Mo2 V9 (110) in C2/m, #12, 7.9 Å film by HISS → electronic DOS in a window of about ±0.2 eV centered on the Fermi energy 0.722 states/eV per atom